First-principles data

[DFT (LDA)] rhombohedral CaVO₂ (space group No. 166) (remark: not the ground state): calculated band gap = 0.00 eV
[r²SCAN+rVV10] tetragonal HfTiMnAu (space group No. 99): volume = 16.0 Å³/atom
[DFT-PBEsol] tetragonal CoNiAl₂ (space group No. 123): lowest optical phonon at the zone centre (negative if imaginary) = 186.5 cm⁻¹
[DFT-r2SCAN] Pd3Ir3GeSi2 (space group P-6), on the lattice of Pd3Ni3GeSi2: mean distance to the nearest neighbour = 2.366 Å, mean distance from the Ir site to its 4 nearest neighbours = 2.341 Å
[N12-SX] NiAuPb2 (space group P-3m1), -3.6% biaxial strain in the (10-10) plane, other dimensions held: calculated band gap = 0.00 eV
[DFT-r2SCAN] tetragonal HfCuGa₂ (space group No. 123), on the lattice of TaCuGa2: calculated band gap = 0.00 eV
[PET-OMat-S (machine-learned potential)] CaMn2As2 (space group P-3m1) (remark: not the ground state): volume = 19.4 Å³/atom
[vdW-DF2] orthorhombic LaAuOS (space group No. 67): volume = 21.3 Å³/atom
[DFT-PBEsol] rhombohedral Cd₄SSe₂Te (space group No. 160), +2% biaxial strain in the (10-10) plane, other dimensions held: lowest optical phonon at the zone centre (negative if imaginary) = 26.39 cm⁻¹
[DFT-r2SCAN] In3NbS4 (space group I-43m) (remark: doubtful): mean electron mass = 1.19 m_e
[DFT-HSE06] monoclinic Mg₂La₂Ag₂Si₃Ge (space group No. 5): density of states within about 0.2 eV of the Fermi level = 0.352 states/eV per atom
[r²SCAN+rVV10+SOC] AgGaSn2 (space group P4/mmm): calculated band gap = 0.00 eV
[DFT-PBEsol] Ta2NbCN2 (space group Pm) (remark: without LO-TO splitting): top optical phonon = 740 cm-1
[rev-vdW-DF2] TaPtAl (space group I4mm): energy of formation = -0.67 eV/atom
[GFN1-xTB (tight binding)] monoclinic TiV₂C₂N (space group No. 5): volume = 8.7 Å³/atom
[DFT-PBEsol] Ti2TaSn (space group Cmcm): energy of formation = -0.33 eV/atom